Computed values

interstitial O in amorphous InGaZnO4, at a site where it rests at charge 0 as a peroxide ion, with O bonded to Ga at 1.84 Å, In at 2.18 Å, and O bonded to Zn at 1.98 Å, Zn at 2.02 Å / r2SCAN (remark: a learned potential made the glass; not checked against measurements, and a related check on crystals missed; the RPA puts such levels lower in energy; one site in one model) / charge-state transition level (0/-2) under the CBM: 0.87 eV
displacement of H2O from [Ga(H2O)6]³⁺ by C3H4N2 to form [Ga(C3H4N2)(H2O)5]³⁺ in aqueous solution, ligand, in any protonation state: pyrazole / ωB97M-V/SMD//B3LYP-D4 with 12 explicit outer waters plus a DLPNO-CCSD(T) correction found without them (remark: the same calculation in ωB97M-V/SMD missed its lab check; the method's mean absolute error on like measurements is 2.3 log units) / log K for binding at 25 °C: 2.7
Al (space group Fm-3m), under a constant hydrostatic pressure of 4 GPa, in tension along [111], other stresses relaxed, stress and strain counted from the hydrostatic state / PBEsol / tensile stress (true) at 1% extension: 1.19 GPa / tensile stress (true) at 2.5% extension: 2.84 GPa / tensile stress (true) at 5% extension: 5.30 GPa / tensile stress (true) at 7.5% extension: 7.46 GPa / tensile stress (true) at 10% extension: 9.33 GPa / tensile stress (true) at 12.5% extension: 10.9 GPa
TiSi2 (space group Fddd), lanthanum on the titanium site, Δμi ≤ 0 and vacancy E_f ≥ 0 as the only bounds on the rich limits, no limits from other compounds / r2SCAN (remark: not checked against measurements) / E_sol(La), Ti-rich, μ_La = E_bulk(La): 4.58 eV / E_sol(La), Si-rich, μ_La = E_bulk(La): 2.99 eV
ZrO2:Sn (Pca2₁, Sn on 25% of cation sites), mechanically free, single Zr24Sn8O64 SQS, monodomain, long axis as 1, polarization as 3, sign of P taken from the fluorite reference / r2SCAN+rVV10 (remark: not checked against measurements; uncertain, as one strain is very soft) / d33: -9.5 pm/V / d31: -32.2 pm/V / d32: -0.7 pm/V / d15: -14.5 pm/V / d24: 3.5 pm/V
single Ru adatom at an A step (square microfacet) of Ru(0001) whose edge carries Cu in every third site / r2SCAN+rVV10 (remark: this method missed its lab check on metal adatoms; the slab's magnetism may be an artefact; the added element's arrangement is assumed) / step-foot adsorption energy, E_ads = E(slab+atom) − E(slab) − E(atom): -6.333 eV
Al-doped monoclinic Hf0.5Zr0.5O2 (P21/c) with Al on 18.8% of cation sites and charge-compensating vacancies on 4.69% of O sites, cell and ions relaxed to zero stress, single Hf13Zr13Al6O61 SQS cell / HSE06 / average clamped static dielectric constant: 18.0 / smallest eigenvalue of the static εr tensor at zero strain change: 15.7 / middle eigenvalue of the static dielectric tensor at fixed strain: 18.5 / largest eigenvalue of the static dielectric tensor at fixed strain: 19.8
gas-phase dissociative ionization e⁻ + HNEt2 → CH3CH2NHCH2⁺ + CH3 + 2 e⁻, parent molecule: diethylamine / CCSD(T)//ωB97X-D3(BJ) / thermochemical reaction threshold ΔE(0 K): 9.13 eV
dissociation of cyclic CH(SiH3)CHCHCHCH* into (Cp)* + SiH3* on Ni/Si-terminated NiSi(111) / r2SCAN+rVV10//rev-vdW-DF2 (remark: the same calculation in rev-vdW-DF2 missed its lab check; a much lower path may exist; the saddle is mainly another motion than the bond's breaking) / activation energy from the adsorbed reactant: 1.65 eV / saddle-point energy with respect to the gaseous reactant: -0.46 eV
anatase TiO2 with 2 P for Ti and 2 N for O in 8 formula units, lowest arrangement found, stress-free, space group P21 / r2SCAN+rVV10 (remark: not checked against measurements) / ⟨Ti–X⟩ bond length: 1.932 Å / effective number of neighbours coordinating titanium: 5.4 / ⟨P–X⟩ bond length: 1.584 Å / effective number of neighbours coordinating phosphorus: 3.9
OH-terminated α-cristobalite SiO2(101) bearing 4.9 single Si–OH groups per square nanometer, N atom (in C6H20InN3; bonded to 2 C and In; accepting an H bond from O) of reacted In(NMe2)3 (turned into C6H20InN3 (with H2 from the slab, on O)), adsorption density 0.61 nm⁻² / r2SCAN+rVV10 (remark: other products may be lower) / d_min(N–C): 1.46 Å / longest N–C bond length: 1.47 Å / N–In bond length: 2.15 Å / acceptor···H separation in the H bond accepted from O–H: 1.57 Å / vertical offset Δz from the highest non-H atom of the pre-adsorption surface: 1.6 Å
3C-SiC, erbium on the carbon site / HSE06 (remark: a lower state may be missing; not checked against measurements) / lowest stable net charge: 0.00 e
clean Si(100)-p(2×2) with buckled dimers, surface Si atom (bonded to 3 Si, and to C of the adsorbate; 0.4 Å below the adsorbate-free surface's top heavy atom) beside intact adsorbed EtCOOH, adsorption density 0.85 nm⁻² / PBEsol ΔSCF on r2SCAN+rVV10 geometries / Si 2p3/2 core-level binding energy (CLBE, from the surface's pre-adsorption vacuum level, aligned to one measured peak): 104.23 eV / Si 2p3/2 relative binding energy (substrate line set to zero): -0.11 eV
Be + Xe system (two neutral atoms in free space), lowest electronic state found, unrestricted calculation / scalar-relativistic PBE0 (remark: unlike r2SCAN's) / net number of unpaired spins at a separation of 0.45 Å: 0.00 / net number of unpaired spins at a separation of 1.1 Å: 0.00 / net number of unpaired spins at a separation of 1.6 Å: 0.00
the gas-phase reaction SiMe3(NC4H8) → SiMe2(NC4H8) + Me, NC4H8: pyrrolidino / a collision-limit estimate on CCSD(T)//PBE0-D3(BJ) (remark: not checked against measurements) / log10 k∞ (s⁻¹), upper bound, 200 °C: -22.9 / log10 k∞ (s⁻¹), upper bound, 300 °C: -15.7 / log10 k∞ (s⁻¹), upper bound, 400 °C: -10.6
gas-phase dissociative electron attachment e⁻ + SiMe3(NMe2) → SiMe3 + NMe2⁻ / r2SCAN-D4//ωB97X-D3(BJ) (remark: not checked against measurements) / thermochemical reaction threshold ΔE(0 K): 3.30 eV
amorphous In-Ga oxide (In:Ga = 1:1), Ga atom (bonded to 4 O; 3.57 Å from the defect) at interstitial H (charge +1; as a hydroxyl; nearest metals Ga at 2.5 Å, Ga at 2.7 Å, In at 2.7 Å, In at 2.7 Å and Ga at 2.8 Å) / r2SCAN (remark: not checked against measurements; a learned potential made the glass; without the cell's charged background, about 0.2 eV higher per unit of positive charge; with the core hole its sign may differ) / initial-state Ga 1s core-level shift (CLS) from the mean Ga binding energy in the defect-free film: 0.08 eV / Ga 1s binding energy shift in the initial-state approximation, relative to the same atom without the defect: 0.07 eV
Ta at the coincidence interface of Mo(110) with Ta-terminated WC-type TaN(0001), Γ = 1/1.05 atoms/nm², 15:14 interface supercell, twisted by 0.4°, TaN lattice strained 1.4% and -0.7% / PBEsol (remark: not checked against measurements; an idealized interface, with no sites tried inside the TaN) / solute segregation energy to the lowest-energy site from a substitutional site in bulk Mo (negative if bound): 0.05 eV
a stack of α-In2Se3-type Ga2Se3 (fourfold side up), α-In2Se3-type Ga2Se3 (fourfold side down) and α-In2Se3-type Ga2Se3 (fourfold side down) (bottom to top) in AcBbA BaAcB AbBcA stacking, sites lettered from the bottom, anions in capitals / optB86b-vdW (remark: not checked against measurements; rough, as the gap is nearly or fully closed) / VB edge position relative to E_vac on the upper side: -6.142 eV / conduction band edge Ec relative to the vacuum level on the upper side: -6.141 eV
Si0.5Ge0.5(100)-(2×1) slab with every dimer atom bonded to a single F, etch step F2(g) → F (on a further Ge) + F (on its neighbour Ge and a further Ge), with the surface's Ge-Ge parted (the first reaction of F2 near the Si-Ge back bond of (*Ge)(*Si)SiF2; once the site has reacted with 1 F2), Si centre initially coordinated by F at 1.59 and 1.59 Å, Si at 2.34 Å and Ge at 2.38 Å, 1.22 nm² supercell / r2SCAN+rVV10 (remark: not checked against measurements; one random arrangement of the alloy) / adsorption energy of the reactant in the initial state, negative when bound: -0.23 eV / E(product) − E(separated reactants): -4.73 eV
sapphire (Al2O3), arsenic on the oxygen site, orientationally averaged, 1×10²⁰ cm⁻³ defects in the +5 charge state, As displaced on relaxation into an interstitial–vacancy-like pair, without phonon–carrier scattering / PBEsol (partly with r2SCAN force constants) + T-matrix and Boltzmann transport (remark: the same calculation in r2SCAN missed its lab check on dopants that give free carriers; the defect's scattering is probably a little low; rough, as an atom is too loosely held to be harmonic) / lattice thermal conductivity κL at 300 K for a boundary mean free path of 20 nm: 8.61 W/mK / lattice thermal conductivity κL at 300 K for a boundary mean free path of 100 nm: 12.2 W/mK / lattice thermal conductivity κL at 300 K for a boundary mean free path of 1000 nm: 16.0 W/mK
gaseous Nb(NtBu)Br, name: bromo(tert-butylimido)niobium / ωB97M-V//ωB97X-D3(BJ) / Nb(4d) character of the hole left by vertical ionisation: 86 % / Br(4p) character of the hole left by vertical ionisation: 8 % / weight of the vertical-ionisation hole orbital outside the span of the occupied free-atom shells: 5 % / root-mean-square (RMS) radius of the orbital from which the electron is removed in vertical ionization: 1.4 Å
Ti(CH3CH(CH3)O)4 adsorbed on Al-terminated Al3Ti(110) precovered with 5.9 CH3 per nm², slab cell with a surface area of 1.87 nm² / rev-vdW-DF2 (remark: this method missed its lab check on clean surfaces; an adsorbed state may be short-lived) / adsorption energy (negative values indicate binding): -0.77 eV
amorphous In-Ga-Zn oxide (In:Ga:Zn = 1:3:6), Zn atom (bonded to 4 O; 3.33 Å from the defect) at interstitial H (charge -1; as H on metal; nearest metals Zn at 1.7 Å, In at 1.8 Å, In at 2.7 Å, Zn at 3.3 Å and In at 3.4 Å) / HSE06 on r2SCAN geometries (remark: such values missed their lab check; a learned potential made the glass; usually not the lowest form at this charge) / zinc-67 quadrupolar coupling C_Q: 32.1 MHz